Simulation summary

We ran r2SCAN meta-GGA on the (303̄2)[12̄10] symmetrical tilt boundary in hexagonal close-packed rhenium and found that its shortest Re–Re interatomic distance is 2.45 angstrom.